Computed values

GGA-PBEsol gives the (100) face of tetragonal BaMnIrAs2 (I-4m2, #119) (3.9 Å thick film) (remark: not the ground state; doubtful) a work function of 4.19 eV.